Simulation summary

* Fr2ZrW3O12 (C2), W on Zr's site: r2SCAN with HSE06 band edges (remark: further charges may be stable) N<sub>unpaired</sub> (q = +2) 0.00, N<sub>unpaired</sub> (q = +1) 1
* tetragonal SrMoO<sub>4</sub>, fluorine-on-oxygen substitution (FO): r2SCAN with HSE06 band edges N<sub>unpaired</sub> (q = +1) 0.00, N<sub>unpaired</sub> (q = 0) 1
* 8H-SiC, carbon self-interstitial (C<sub>i</sub>): r2SCAN with HSE06 band edges N<sub>unpaired</sub> (q = +2) 0.00, N<sub>unpaired</sub> (q = +1) 1, N<sub>unpaired</sub> (q = -1) 1
* CdSe (P6<sub>3</sub>mc, #186), nickel-on-cadmium substitution (NiCd), 2a (0, 0, 0): r2SCAN+rVV10 with HSE06 band edges N<sub>unpaired</sub> (q = +1) 3, N<sub>unpaired</sub> (q = 0) 2